DFT results

| crystal | space group | system | functional | remark | result |
|---|---|---|---|---|---|
| monoclinic RbCsO₂ | C2/c, monoclinic | - | GGA-PBEsol | - | energy of formation -1.10 eV/atom |
| CaCoGe | P4/nmm | at 6 GPa | r²SCAN | - | lattice constant a 3.967 Å; lattice constant c 6.596 Å; density 5.492 g/cm³; mean distance to the nearest neighbour 2.543 Å; shortest distance from Ge to its first shell of neighbours 2.351 Å; longest distance from Ge to its first shell of neighbours 2.351 Å |
| tetragonal CoPd₂Ni | I4/mmm, tetragonal | - | HSE | doubtful: it includes the strain energy of another functional's geometry | energy of formation -0.23 eV/atom |
| rhombohedral In₂Bi₂BaO₇ | R32, rhombohedral | - | GGA-PBEsol | - | mean electron mass 1.25 m_e |
| tetragonal CoVHfSi₂ | I-4m2, tetragonal | keeping the HfZrCoSi₂ lattice | PBEsol+DMFT | - | computed band gap 0.00 eV |
| orthorhombic NaAs₃O₄I₂ | Amm2, orthorhombic | under 2 GPa | HSE | - | computed smallest direct gap 1.850 eV; hole mass (harmonic mean over directions) 0.498 m_e |
| monoclinic PtTi₂Se₆ | C2/m, monoclinic | under 4.5 GPa | r²SCAN | - | density of states within about 0.2 eV of the Fermi level 0.125 states/eV per atom |
| monoclinic Sn₄Ag₂Pt | C2/m, monoclinic | - | OFR2 | - | energy of formation -0.16 eV/atom |